{"compound": "AlGa3Ge2O10", "space_group": "Cm", "method": "TM", "remark": "doubtful: it includes the strain energy of another functional's geometry", "mixing enthalpy with respect to Cmcm Ga2GeO5 and Cmcm Al2GeO5 [meV atom⁻¹]": 4.629}